Calculated properties

Br on O's site in MgO (Fm-3m) (charge +1, no free-carrier scattering, 1e20 defects/cm³, 300 K, relaxation-time approximation) was studied in r²SCAN + T-matrix and Boltzmann transport (remark: this method missed its lab check on dopants that give free carriers; the defect's scattering is probably a little low), where its cut-off frequency below which phonon modes account for 50% of the lattice heat conduction equals 5.6 THz and its MFP at the 50% point of the phonon thermal conductivity accumulation function equals 30 nm.